- indium arsenide (InAs), molybdenum at the indium position: r2SCAN+rVV10 Bader charge of the Mo atom (defect charge +1) 0.96 e
- B-niobium pentoxide (#15), interstitial molybdenum atom: r2SCAN Bader charge of the Mo atom (defect charge +6) 2.88 e, Bader charge of the Mo atom (defect charge +1) 1.74 e, Bader charge of the Mo atom (defect charge 0) 1.55 e